Computed values

monoclinic C6H12N2NiO6 (space group No. 4) by r2SCAN+U+rVV10 → electron density of states mass 18 m_e, effective density of conduction states at 300 K 2e+21 per cm³, distance to the next conduction band of its spin 0.00 eV, distance to the conduction bottom of the other spin 1.37 eV, hole mass 6.2 m_e, hole density of states mass 3.6 m_e